Computed values

When Ga3AlP3As (Pmm2, No. 25) is calculated with DFT-r2SCAN, the a is 3.894 Å, the lattice constant b is 3.895 Å and the lattice parameter c is 22.05 Å. When a (001)-oriented surface of NbNi4P2 (niobium nickel phosphide) (P42/mnm, No. 136) (thickness t = 8.8 Å) is calculated with DFT-PBEsol, the work function is 4.78 eV. When a (001)-oriented surface of PaCl4 (protactinium chloride) (I41/amd, No. 141) (thickness t = 9.4 Å) is calculated with DFT-PBEsol, the mean nearest-neighbor separation is 2.627 Å, the distance between the top and bottom atomic planes of the slab is 8.453 Å and the shortest interatomic distance is 2.500 Å. When a (0001)-cut slab of Co (thickness of about 10 Å, with substitution of the outermost Co by Ir) is calculated with HISS, the net spin moment is 1.22 Bohr magnetons per atom. We ran DFT-PBEsol on a (100)-oriented surface of CeS2 (cerium sulfide) (P4/nmm, No. 129) (thickness t = 4.0 Å) and found that its surface energy per unit area is 0.27 J/m2. When a germanium atom occupying an arsenic lattice site (site 2 of 2) in In4P2AsSb (Cm, No. 8) (sublattice concentration 1/6) is calculated with DFT-PBEsol, the energy of substitution is 0.90 eV. We ran DFT-r2SCAN on an indium atom occupying a palladium lattice site in a sheet of PdGeS3 (sublattice concentration 1/4) (remark: doubtful) and found that its work function is 4.99 eV. We ran DFT-HSE06 on the (001) surface of BiRhO3 (Pnma) (8.0 Å film) and found that its theoretical Eg^dir is 1.392 eV. We ran BLYP on a (110)-oriented surface of MgAg2TeSe4 (Imma, No. 74) (thickness t = 11.1 Å) and found that its mean density of states in a window of roughly ±0.2 eV centred on EF is 0.444 states/eV per atom. We ran r2SCAN+SOC on a (11-20)-oriented surface of Ti4C2AsP (P-6m2, No. 187) (thickness t = 6.3 Å) and found that its surface energy per unit area is 2.23 J/m2. We ran DFT-HSE06 on a (11-20)-oriented surface of RuCoNi2 intermetallic (R-3m, No. 166) (thickness t = 5.1 Å) (remark: doubtful: it includes the strain energy of another functional's geometry) and found that its surface energy per unit area is 1.73 J/m2. We ran DFT-PBEsol on Co5Ni intermetallic (P-62m, No. 189) and found that its a is 4.257 Å and its lattice parameter c is 3.962 Å.